Calculations on a free-standing (111) film of 5 cation layers cut from polar orthorhombic (Pca21) Hf0.5Zr0.5O2 (polar axis c, Hf and Zr in alternate planes, with 4 × (O replaced by 2 F) on each face per 45 Å² cell) with r2SCAN+rVV10 (remark: not checked against measurements; includes the effect of the field from its faces' net charge) yield a surface excess energy per unit area, averaged over the top and bottom surfaces and referenced to the crystal and free HF and H2O at 0 K of -1.009 J/m^2 and a total energy referenced to the monoclinic (P21/c) bulk crystal and isolated HF and H2O at T = 0 K of -247.2 meV per cation. Calculations on an O atom (bonded to 2 In and 1 Zn; 3.85 Å from the defect) at an O vacancy (charge +2; the missing O was bonded to 1 In and 2 Zn; nearest metals Zn at 2.0 Å, Zn at 2.1 Å, In at 2.2 Å, Zn at 3.4 Å and Zn at 3.6 Å) in amorphous In-Zn-O with In:Zn = 1:1 with r2SCAN meta-GGA (remark: such values missed their lab check; a learned potential made the glass) yield a NQCC C_Q for ¹⁷O of 3.14 MHz and an electric field gradient asymmetry parameter of 0.31. Calculations on the elementary step SiHN(CH2CH(CH3)(O))(CH3)2* → SiN(CH2CH(CH3)(O))(CH3)2* + H* on the (111) surface of nickel with harmonic transition-state theory on rev-vdW-DF2 (remark: this method missed its lab check on barriers) yield a decadic logarithm of the forward rate coefficient in s⁻¹ at 200 °C of 10.4, a decadic logarithm of the forward rate coefficient in s⁻¹ at 300 °C of 10.9, a decadic logarithm of the forward rate coefficient in s⁻¹ at 400 °C of 11.3 and a log10 of the reverse reaction rate per site in s⁻¹ at unit coverages and 300 °C of 8.7. With DD-PBE0 on HSE06 geometries, we obtain for Sn on Hf's site next to Sr on Hf's site in monoclinic HfO2 in P21/c (charge -1, spin 1/2, about C1 symmetry, nucleus: O with 1 Sn at 1.99 Å, 1 Hf at 2.08 Å, 1 O at 2.12 Å and 1 Sr at 2.44 Å, 2.12 Å from the atom with the most spin) (remark: this charge is never the stable one) an isotropic hyperfine parameter a for ¹⁷O of -53.7 MHz, an A_dip(¹⁷O) (A∥ = A_iso + 2A_dip) of -73.5 MHz, a CQ(¹⁷O) of 6.71 MHz and a net unpaired spin inside the atomic Voronoi polyhedron of 0.448 electrons. Calculations on the reaction Si3H8* → SiH3SiH2* + SiH3* on Si-terminated IrSi(011) (axes b < a < c) precovered with 2.5 CH2CHCH2 per nm² (1.57 nm² cell) with optB88-vdW//rev-vdW-DF2 (remark: not checked against measurements; it may split as it lands) yield a ΔEr (each adsorbed species calculated separately) of -2.60 eV. With r2SCAN meta-GGA, we obtain for Se on O's site in YAG (Y3Al5O12) in Ia-3d a nearest-neighbor Se-O distance (charge state +6) of 1.72 Å, a displacement of Se from the lattice site in charge state +6 of 1.20 Å, a nearest-neighbor Se-O distance (charge state +4) of 1.78 Å, a displacement of Se from the lattice site in charge state +4 of 1.11 Å, a nearest-neighbor Se-O distance (charge state +2) of 1.87 Å and a displacement of Se from the lattice site in charge state +2 of 0.67 Å. With r2SCAN+rVV10, we obtain for the band of the scissor of NH2 bonded to Mo and N (one mode per cell) at the reacting site after the step N2H4 → NHNH2* + H* (N2H4 dissociates at a bond to H) on bare Mo(110) (1.1 nm² cell) (remark: not checked against measurements; the product may have lower forms) an IR band intensity per simulation cell (electric field along the surface normal) of 21 km/mol. With r2SCAN meta-GGA, we obtain for a substitutional C impurity at the O site paired with a substitutional Zr impurity at the Al site in sapphire (alumina) (charge +1, C1 symmetry, local vibrational mode: the only one) (remark: may lie within the host's longitudinal optical band) a fraction of the mode's kinetic energy localized on the defect's C atom of 0.53, a modal KE fraction (Al neighbour, 1.98 Å from defect C) of 0.09, a modal KE fraction (Al neighbour, 1.97 Å from defect C) of 0.06 and an angle of the mode eigenvector to the crystallographic c axis at the defect's carbon atom of 50 deg. Calculations on the gas-phase silylation Cu(iPr-amd) + SiH2Cl2 → Cu(SiHCl2) + HiPr-amd (HiPr-amd: N,N'-diisopropylacetamidine, iPr-amd: N,N'-diisopropylacetamidinate) with PW6B95-D3(BJ)//ωB97X-D3(BJ) (remark: not checked against measurements; the saddle lies below the separated products) yield an activation enthalpy ΔH‡ at 298 K for the singlet pathway from isolated reactants of -31.9 kJ/mol. With r2SCAN + T-matrix and Boltzmann transport, we obtain for a substitutional Cr impurity at the Ga site in corundum-type gallium oxide (neutral, 3 unpaired electrons, 1e20 defects/cm³, 300 K, relaxation-time approximation) (remark: this method missed its lab check; leaves out scattering by the defect's spin or reorientation) a ν at 50% cumulative κL of 2.6 THz and a phonon mean-free-path threshold below which 50% of heat conduction occurs of 69 nm. Calculations on the reaction HCl(g) → HCl(surface, split or whole) on hydroxylated MgO(111) surface (13.1 bridging OH per nm²) after adsorption of 6.6 HCl per nm² (0.92 nm² cell) with r2SCAN+rVV10 (remark: not checked against measurements; a rebuilt layer, which a real surface needn't reach) yield a mean reaction energy between zero coverage and this coverage of -0.86 eV and a coverage-averaged reaction energy, 4.4 nm⁻² → this coverage of -0.87 eV. With r2SCAN meta-GGA, we obtain for Ni-decorated Σ11 (332)[1-10] STGB of FCC Cu (0.83 solute atoms per nm²) (remark: this method missed its lab check; the solute's site lies off the boundary plane) a lowest segregation energy E_seg,min with respect to the most stable solute site in bulk Cu (negative if bound) of 0.00 eV. With PBEsol on r2SCAN geometries, we obtain for vacancy-mediated Zn diffusion in rhodium aluminide in #221 (on Al's site, paired with a vacancy of Al) (remark: the same calculation in r2SCAN missed its lab check) an Ea for diffusion at constant cv of 2.18 eV. Calculations on an O atom (of a hydroxyl; neighbours In at 2.25 Å (which has 6 O), In at 2.26 Å (5 O), In at 2.39 Å (6 O); H at 0.988 Å; 0.99 Å from the defect) at interstitial H (charge -1; as a hydroxyl; nearest metals In at 2.6 Å, In at 2.8 Å, In at 2.8 Å, In at 2.8 Å and In at 3.2 Å) in amorphous In-Zn-O with In:Zn = 2:1 with LAK on r2SCAN geometries (remark: such values missed their lab check; a learned potential made the glass; it may ionize in a larger cell; metals trap two of the electrons, and in HSE06 such forms are almost never as stable as charge +1; includes a lasting rearrangement of the glass) yield a NQCC C_Q for ¹⁷O of -4.68 MHz and an electric field gradient asymmetry parameter of 0.27. With r2SCAN meta-GGA, we obtain for Hf on Y's site next to interstitial H in cubic Y2O3 in Ia-3 (charge 0, on the Y site with 6 O at 2.28 Å, atom: Y with 6 O at 2.23 to 2.43 Å and 1 H at 2.28 Å, 2.3 Å from the defect) a QTAIM atomic charge of Y in the ground state of 2.20 e and a change in Y Bader charge relative to the perfect crystal of 0.00 e. With HSE06 hybrid DFT, we obtain for a substitutional Ti impurity at the In site paired with an In monovacancy in bixbyite indium oxide in #206 (on the In site with 6 O neighbours at a mean 2.18 Å and the In site with 6 O neighbours at a mean 2.19 Å, net spin 2 μB at charge +2 and 1 μB at charge +1) (remark: the same atoms are lower as another defect) a (2+/+) double donor level above the valence band of 0.54 eV and a (2+/+) double donor level below the conduction band of 2.06 eV. With rev-vdW-DF2, we obtain for AlH(CH3O) on Al-terminated D0₂₃-ZrAl3(110) a net Bader charge of the adsorbate of -0.53 e, a ΔΦ upon adsorption (1 adsorbate per 1.47 nm²) of -0.13 eV and a highest adsorbate normal-mode frequency (harmonic approximation) of 3023 cm⁻¹. Calculations on ZrB2 in P6/mmm (AlB2-type structure, in tension along [0001], other stresses relaxed) with DFT (PBEsol) yield a true tensile stress at 1% strain of 3.94 GPa, a true tensile stress at 2.5% strain of 9.60 GPa, a true tensile stress at 5% strain of 18.3 GPa, a true tensile stress at 7.5% strain of 26.0 GPa, a true tensile stress at 10% strain of 32.7 GPa and a true tensile stress at 12.5% strain of 38.3 GPa. With r2SCAN+rVV10 on rev-vdW-DF2 geometries, we obtain for an ordered monolayer of the phosphonic acid C7H9O3P (R-PO(OH)2 → RPO3H* + H*, R = benzyl, H* on a surface anion) on bare (101)-oriented anatase TiO2 substrate (2.58 molecules per nm², 1 per cell) (remark: not checked against measurements; protons moved, so the layer isn't quite the equation's product) a monolayer formation energy per molecule from the uncoated substrate and the vapor (negative values favorable) of -2.86 eV. With HSE06 hybrid DFT, we obtain for interstitial Mo in alpha-gallium nitride (charge +2, spin 1, about Cs symmetry, nucleus: N with 3 Ga at 1.93 to 1.96 Å and 1 Mo at 2.08 Å, 2.08 Å from the atom with the most spin) a ¹⁴N A-tensor eigenvalue of smallest magnitude of 2.83 MHz, a nitrogen-14 hyperfine interaction tensor eigenvalue with the middle absolute value of -2.84 MHz, a ¹⁴N hyperfine A-tensor eigenvalue with the largest absolute value of 2.87 MHz and a core-polarization contribution to the ¹⁴N isotropic hyperfine coupling constant of -3.32 MHz. Calculations on loss of PF3 from adsorbed RuH2(PF3)4, giving RuH2(PF3)3* and PF3*, on Al-terminated RuAl(100) already carrying 4.3 C2H5 per nm² (1.61 nm² cell) with optB88-vdW//rev-vdW-DF2 (remark: the same calculation in rev-vdW-DF2 missed its lab check on clean surfaces' barriers; the barrier may be too high, as the path starts above the reactants' lowest state) yield a transition-state energy referenced to the vapor-phase reactant of 0.60 eV. With r2SCAN meta-GGA, we obtain for an O atom (bonded to 1 In and 3 Zn; 3.10 Å from the defect) at an O vacancy holding two H (charge +2; as one H on metal and a hydroxyl; the missing O was bonded to 4 Zn; nearest metals Zn at 1.8 Å, Zn at 2.1 Å, Zn at 2.7 Å, Zn at 2.9 Å and Ga at 3.5 Å) in amorphous oxide with a metal composition of In:Ga:Zn = 1:3:6 (remark: such values missed their lab check; a learned potential made the glass) a NQCC C_Q for ¹⁷O of -1.71 MHz and an electric field gradient asymmetry parameter of 0.52. With r2SCAN+rVV10, we obtain for the band of the wag of H bonded to Ru and Si (one mode per cell) at the reacting site after the step Si-H* + Ru(EtCp)(dmpd) → Si-Ru(EtCp)* + Hdmpd (dmpd = 2,4-dimethylpentadienyl) on H-passivated Si(100)-2×1 surface made up of H–Si–Si–H dimers (1.2 nm² cell) (remark: not checked against measurements; the product may have lower forms) an IR band intensity per simulation cell (electric field along the surface normal) of 1.4 km/mol. Calculations on a substitutional Na impurity at the Zn site paired with a substitutional Na impurity at the Zn site in wurtzite zinc oxide in #186 (charge -1, spin 1/2, about Cs symmetry, nucleus: Na with 4 O at 2.15 to 2.25 Å, part of the defect, 2.25 Å from the atom with the most spin) with DD-PBE0 on HSE06 geometries yield a CQ(²³Na) of 4.28 MHz and a net unpaired spin inside the atomic Voronoi polyhedron of 0.004 electrons. Calculations on an ordered monolayer of the thiol C11H22S (R-SH → RS* + ½ H2, R = undec-10-enyl) on clean Rh(111) single-crystal surface (5.36 molecules per nm², 1 per cell) with optB88-vdW on rev-vdW-DF2 geometries (remark: not checked against measurements) yield a monolayer formation energy per molecule from the uncoated substrate and the vapor (negative values favorable) of -2.91 eV. Calculations on the reaction O-Zr(C5H5)(NMe2)2* + O3 → O-Zr(C5H5)(NMe2)(NMeCH2-OOOH)* (oxidant's insertion; following O-H* + ZrCp(NMe2)3 → O-Zr(C5H5)(NMe2)2* + HNMe2; the grafted Zr is bonded to one O of the surface) on α-cristobalite SiO2(101) with 4.9 single silanols per nm² (1.63 nm² cell) with rev-vdW-DF2//r2SCAN+rVV10 (remark: not checked against measurements; a higher saddle may lie on the way; a lower path may exist; one determinant describes ozone poorly) yield a TS energy vs. separated reactants of -0.64 eV and an activation energy of the reverse reaction of 1.74 eV. With r2SCAN+rVV10, we obtain for the band of the bend of CH bonded to two C and Ir (mixed with the C-C stretch of CH bonded to two C and Ir; the 4th highest in wavenumber of 5 such; 4 modes per cell) at the reacting site before the step C5H5* + H* → CpH (earlier: CpH dissociates at a bond to H) on bare Ir(111) (1.0 nm² cell) a proportion of the band due to the named motion of 73 %. Calculations on P diffusing interstitially in Mo3Al in #223 (under 1 bar of P2, as if the solution stayed dilute and no compound formed) with PBEsol + harmonic transition-state theory on rescaled r2SCAN geometries and vibrations (remark: not checked against measurements) yield a log10 permeability in atoms/(m·s) at 100 °C of -26.8, a log10 permeability in atoms/(m·s) at 400 °C of -7.0 and a log10 permeability in atoms/(m·s) at 800 °C of 2.2. Calculations on a native N interstitial in wurtzite aluminum nitride (net spin 2 μB at charge +1 and 1 μB at charge 0) with r2SCAN + one-dimensional multiphonon theory with HSE06 coupling (remark: such values missed their lab check badly, and real capture can be far faster) yield a direct multiphonon hole capture cross-section at 300 K, charge state 0 of 4e-17 cm². Calculations on B on Si's site next to O on C's site in 3C-SiC in F-43m (3C polytype, charge +1, C3v symmetry) with r2SCAN meta-GGA yield an average B–C bond length over 3 bonds to the defect B of 1.638 Å, an average O–Si bond length over 3 bonds to the defect O of 1.852 Å and a total magnetic moment (spin contribution) of 0 μ_B. Calculations on tetragonal (P42/nmc) ZrO2 with Ag on 6.25% of the cation sites and compensating vacancies on 4.69% of the O sites (stress-free, one quasi-random Zr30Ag2O61 cell) with DFT (PBEsol) (remark: the same calculation in r2SCAN+rVV10 missed its lab check) yield a relative energy with respect to the monoclinic phase of 22.0 meV per formula unit. With ωB97M-V/SMD//B3LYP-D4, we obtain for the aqueous cleavage of the Zr-O bond of Zr(OH)3-OZr(OH)3 (a cluster model of ZrO2) by OH⁻ (no further explicit waters, etchant at 1 mol/L, hydrolysis) (remark: this method missed its lab check; includes the metal's uptake of water; the metal may hold too few waters; with so few waters the separated reactants lie too high, so the etchant seems too reactive; forms with a further bridge, which can be much lower, were left out) a relative Gibbs energy of the pre-reactive complex (25 °C, separated reactants as zero) of -90.8 kJ/mol, an activation free energy ΔG‡ for breaking the Zr-O bond at 25 °C (referenced to infinitely separated reactants) of -8.2 kJ/mol and a Gibbs free energy of the product complex relative to the separated reactants at 25 °C of -8.8 kJ/mol.